{"compound": "Ti6GeSi2", "space_group": "No. 157", "system": "neutral missing Ti atom (4-fold site), 54 atoms per supercell", "method": "DFT (LDA)", "density of states within about 0.4 eV of the Fermi level [states/eV per atom]": 0.813}
{"compound": "ordered La3In0.75Al0.25", "space_group": "No. 123", "method": "DFT (PBEsol)", "density of states within about 0.4 eV of the Fermi level [states/eV per atom]": 1.210}
{"compound": "BaAg2InSe4", "space_group": "No. 121", "method": "DFT (LDA)", "remark": "doubtful: the average over energy may be far from the value at the Fermi level itself, and can even change the other way", "density of states within about 0.4 eV of the Fermi level [states/eV per atom]": 0.289}
{"compound": "PtSeTe", "space_group": "C2/m", "system": "Sb substituting for Te, 1 in 12", "method": "DFT (r2SCAN)", "density of states within about 0.4 eV of the Fermi level [states/eV per atom]": 0.313}